Computed values

Formula  Space group  Case  Functional  Principal ¹³C hyperfine coupling constant of smallest magnitude [MHz]  Intermediate-magnitude principal value of the ¹³C hyperfine tensor [MHz]  A(¹³C) principal value (largest in magnitude) [MHz]  Core polarisation term of the ¹³C isotropic HFCC [MHz]
C  Fd-3m  O on C's site next to O on C's site, charge +1, spin 1/2, about Cs symmetry, nucleus: C with 4 C at 1.49 to 1.55 Å, 1.49 Å from the atom with the most spin  hybrid DFT (HSE06)  -22.8  -24.8  -26.1  3.37